First-principles data

[HISS] CaAg2Al2 in P4/nmm: theoretical bandgap energy = 0.00 eV
[PBEsol+SOC] rhombohedral HfZrVS₆ in R3, atomically thin sheet, 1 layer: theoretical bandgap energy = 0.00 eV